DFT results

LiNbO3-type ZnTiO3 (space group R3c), Sc on Ti's site | the study of a defect (r2SCAN, against HSE06's band edges) | mid-gap defect formation energy in the most favourable chemical-potential limit: 0.21 eV